First-principles data

tetragonal magnesium tin oxide (MgSnO₂) [P4/nmm, tetragonal] by SevenNet-l3i5 (machine-learned potential) => relative energy E_rel (reference: Imma ordering) 7.634 meV/atom